Computed values

## F5 K5 O6 Ti3 in P2$_{1}$, No. 4
r2SCAN+rVV10, at 0 K, by one route results
spontaneous polarisation: 17.6 μC/cm²